Simulation summary

We ran rev-vdW-DF2 on the band of the Sn-O stretch of OH bonded to Hf and Sn (one mode per cell) at the reacting site after the step Sn-O-H* + HfCl4 → Sn-O-HfCl3* + HCl (earlier: SnCl4 binds at O-H and loses Cl as HCl, then H2O replaces the grafted group's Cl with OH, releasing HCl (three times)) on α-cristobalite SiO₂(101) surface with 4.9 single silanol groups per nm² (1.6 nm² surface cell) (remark: not checked against measurements; the product may have lower forms; less sure, as it couples to atoms that were held) and found that its infrared intensity (per cell, field normal to the surface) is 0.5 km/mol.
We ran rev-vdW-DF2 on the band of the C-H stretch of CH2 bonded to two C (mixed with the antisymmetric C-H stretch of CH2 bonded to C and Si; one mode per cell) at the reacting site after the step Si-H* + Si(nPr)Cl3 → Si-Si(nPr)Cl2* + HCl on Si(100)-(2×1), with one H on each dimer atom (1.2 nm² cell) (remark: not checked against measurements; the product may have lower forms) and found that its infrared intensity (per cell, field normal to the surface) is 0.6 km/mol.